When MgLa$_2$P$_2$ (P4/mbm) is calculated with optB86b-vdW, the calculated VBM–CBM gap is 0.00 eV.
When the MgSbSe$_2$Br (110) surface (C2/m) (11.3 Å film) is calculated with DFT-r2SCAN, the electron affinity χ is 4.15 eV.